DFT results

A15 Ta$_3$Sn, substitutional Be on the Sn site, 1 in 8 by HSE → substitution energy 1.56 eV
orthorhombic Sc$_7$Te (Cmcm, #63), substitutional I on the Te site, 1 in 4 by r²SCAN → substitution energy 1.11 eV
Ag2Ga2SSe3 (C2), Ge substituting for Ga, 1 in 8 by GGA-PBEsol → substitution energy 1.52 eV
TaWSi (Pnma), Nb substituting for Ta, 1 in 8 by r²SCAN → substitution energy -0.17 eV
rhombohedral La$_8$Bi$_3$Te$_4$Se (R$\bar{3}$m, #166), substitutional Mo on the Bi site, 1 in 6 by HSE → substitution energy 4.27 eV
Hf2TiSiO8 (I-4m2), Sb substituting for Ti, 1 in 4 by PET-OMat-S (machine-learned potential) → substitution energy 6.90 eV
hexagonal Sc$_3$Rh$_2$In$_3$ (P$\bar{6}$2m, #189), substitutional Ru on the Rh site, 1 in 6 by HSE → substitution energy 1.20 eV
trigonal IrGe$_4$ (P3$_1$21, #152), substitutional Pt on the Ge site (site 2 of 3), 1 in 24 by rev-vdW-DF2 (remark: doubtful: it includes the strain energy of another functional's geometry) → substitution energy 0.12 eV